| compound | space group | system | theory | remark | 295 K resistivity of a square nanowire, 5 nm × 5 nm cross-section [micro-ohm cm] | 295 K resistivity of a square nanowire, 10 nm × 10 nm cross-section [micro-ohm cm] | 295 K resistivity of a square nanowire, 20 nm × 20 nm cross-section [micro-ohm cm] |
|---|---|---|---|---|---|---|---|
| θ-CuAl2 | I4/mcm | (111) top surface, current in that plane and perpendicular to [10-1], single crystal with fully diffuse surfaces | r2SCAN + a Boltzmann size-effect model | not checked against measurements; its bulk resistivity comes from a calculation that missed its lab check | 19.9 | 12.9 | 9.21 |